Q: What does optB88-vdW on rev-vdW-DF2 geometries give for an ordered monolayer of the thiol C12H26S (R-SH → RS* + ½ H2, R = dodecyl) on (111) face of bare silver (molecular coverage 3.97 nm⁻², 2 per periodic cell) (remark: this kind of calculation missed its lab check; without the metal adatoms that real thiolates bind; such changes were mostly too negative; noisy by about 0.05 eV)?
A: The change in work function on coating is -0.73 eV.

Q: What does harmonic transition-state theory on rev-vdW-DF2 give for SiF2I_ads → SiFI_ads + F_ads on silicon-terminated TiSi2(111) with the C54 structure (remark: this method missed its lab check on barriers)?
A: The log10 of the forward rate constant in s⁻¹ (200 °C) is 7.3, the log10 of the forward rate constant in s⁻¹ (300 °C) is 8.2, the log10 of the forward rate constant in s⁻¹ (400 °C) is 8.9 and the log10 of the backward rate constant in s⁻¹ (300 °C, per site at unit coverages) is 11.2.